formula	space group	functional	result
Y6CSe3S2	C2/m	r2SCAN	states at the Fermi level per eV per atom of its element (Y 4d) 0.56; states at the Fermi level per eV per atom of its element (C 2p) 0.070; states at the Fermi level per eV per atom of its element (Se 4p) 0.069; states at the Fermi level per eV per atom of its element (S 3p) 0.046
Pt4Pd3W2	C2/m	r2SCAN	states at the Fermi level per eV per atom of its element (W 5d) 0.68; states at the Fermi level per eV per atom of its element (Pd 4d) 0.24; states at the Fermi level per eV per atom of its element (Pt 5d) 0.27